## adsorbate-free α-quartz SiO₂(0001) slab capped by siloxane linkages, reaction SiH(NMe2)3 → SiH(NMe2)2* + NMe2* (dissociative adsorption), cell area 1.44 nm²
rev-vdW-DF2//r2SCAN+rVV10 results
remark: r2SCAN+rVV10 missed its lab check on barriers; another bond may react more easily; may be largely strain
reverse barrier: 0.11 eV

## HfO2 in Pca21, C on O's site next to F on O's site, charge 0, spin 1/2, on the O site with 3 Hf at a mean 2.10 Å and the O site with 4 Hf at a mean 2.18 Å, about C1 symmetry
PBEsol on HSE06 geometries results
remark: this charge is never the stable one; the electron may be partly the host's own
net spin on all the C atoms: 0.62 electrons
net spin on all the F atoms: 0.00 electrons
net spin on all the Hf atoms: 0.13 electrons
net spin on all the O atoms: 0.25 electrons

## hydroxylated α-Al2O3(0001), with 15.3 bridging OH per nm², reaction O-H* + O-AlEt2* → (O)2AlEt* + C2H6 (later ligand exchange; following O-H* + AlEt3 → O-AlEt2* + C2H6; the grafted Al is bonded to one O and one OH of the surface), 1.37 nm² cell
ωB97M-V//r2SCAN+rVV10 results
remark: not checked against measurements
reaction energy (to the separated products, at the best site found): -1.66 eV

## ZnInGaO₄ (IGZO) in R3m, Sn_Ga center, ordered model, q = +1, n_def = 1×10²⁰ cm⁻³, T = 300 K, BTE-RTA without phonon-carrier scattering
r2SCAN + T-matrix and Boltzmann transport results
remark: this method missed its lab check on dopants that give free carriers; the defect's scattering is probably a little low; the real, disordered material conducts heat much less well
phonon mean free path (below which 50% of the heat is carried): 180 nm

## Si(110), with one H on each top Si atom, etch step (*Si)(*SiH)Si(OH)2 + H2O(g) → (*Si)Si(OH)3 + *SiH2 (H2O breaking the Si-Si chain bond; once the site has reacted with 1 H2O), 1.25 nm² cell
r2SCAN+rVV10 results
Si-O distance at the transition state (a bond that the reaction forms): 1.84 Å
Si-H distance at the transition state (a bond that the reaction forms): 1.85 Å
O-H distance at the transition state (a bond that the reaction breaks): 1.16 Å
Si-Si distance at the transition state (a bond that the reaction breaks): 3.06 Å
lower bound on the transition state's imaginary frequency: 798 cm-1

## rhombohedral LaAlO3 in R-3c, interstitial Cl
HSE06 results
remark: a lower state may be missing; r2SCAN misplaces the host's 4f levels; the carriers may be the host's own; a charge may not be stable; the host's gap may be too narrow; the guest may have taken a host atom's site; this method missed its lab check
transition level above valence band (+2/+1): 0.42 eV
transition level below conduction band (+2/+1): 5.06 eV

## wurtzite aluminium nitride, Mn_Al center, charge -1, spin 5/2, about C3v symmetry, nucleus: Al with 4 N at 1.89 Å, 4.99 Å from the atom with the most spin
DD-PBE0 on HSE06 geometries results
remark: the isotropic part lacks core polarization
isotropic ²⁷Al hyperfine coupling a: 1.33 MHz
axial ²⁷Al hyperfine coupling b (A∥ = a + 2b): 0.25 MHz

## product adduct in the gas-phase ligand-exchange reaction of NbF₅ with Ga(CH₃)₃ to give Nb(CH₃)F₄ and Ga(CH₃)₂F, singlet state
PBE0-D3(BJ)//ωB97X-D3(BJ) results
remark: not checked against measurements
enthalpy at 298 K relative to the separated reactants: -80.2 kJ/mol

## single tantalum adatom on a bare RuAl(110) surface
transition-state theory on RPBE with rev-vdW-DF2's prefactor results
remark: the same calculation in r2SCAN+rVV10 missed its lab check on barriers
rate per path of hopping in the easiest direction (25 °C): 6.6e-15 s⁻¹
rate per path of hopping in the easiest direction (100 °C): 1.5e-09 s⁻¹
rate per path of hopping in the easiest direction (250 °C): 0.0018 s⁻¹
rate per path of hopping in the easiest direction (400 °C): 4.3 s⁻¹

## Pt at the hcp Ru Σ7 (213̄0)[0001] symmetric tilt GB, one segregated atom for every 0.61 nm² of boundary
PBEsol results
remark: only its sign in r2SCAN was checked against measurements; the host has moments that may be an artifact
Rice-Wang change in the work of separation per solute atom (negative if embrittling) (solute at its most stable site on either fracture surface): -0.49 eV

## a free-standing (101) film of 4 cation layers cut from anatase (I41/amd) TiO2, 2×1 cell, with 1 × (3 O replaced by 2 N) on each face per 39 Å² cell
one-shot HSE06 on r2SCAN+rVV10 orbitals and geometries results
remark: not checked against measurements; the k-mesh can miss a band edge
ionisation energy (mean of both faces): 6.83 eV

## GaN(10-10), with one NH2 on each top Ga and one H on each top N, band of the antisymmetric Ga-N stretch of NH bonded to three Ga (mixed with the Ga-N stretch of NH2 bonded to Ga; 11 modes per cell), 1.0 nm² cell
r2SCAN+rVV10 results
remark: less sure, as it couples to atoms that were held
harmonic wavenumber of the band's lowest mode: 565 cm-1
harmonic wavenumber of the band's highest mode: 622 cm-1